## 4H-SiC, Ti-Be pair (TiSi–BeSi), Si(h) and Si(k) sites, total magnetization 1 μ_B (q = -1) and 0 μ_B (q = -2)
HISS results
remark: such values missed their lab check
vertical emission energy if radiative (electron capture at charge -1): 1.40 eV
vertical photoionization energy (electron release from charge -2): 2.94 eV
vertical emission energy if radiative (hole capture at charge -2): 0.74 eV
vertical photoionization energy (hole release from charge -1): 2.28 eV